Task: estimate the PBEsol result for SrCaFeH6 in F-43m.
Answer: formation energy -0.59 eV/atom

Task: estimate the r2SCAN result for Pt5S in C2/m.
Answer: formation energy 0.06 eV/atom

Task: estimate the PBEsol result for RbTlZn2As2 in P-3m1.
Answer: formation energy -0.23 eV/atom

Q: What does SCAN give for Ba2SrZr3O9 in Pmm2 (remark: doubtful: it includes the strain energy of another functional's geometry)?
A: The formation energy is -3.67 eV/atom.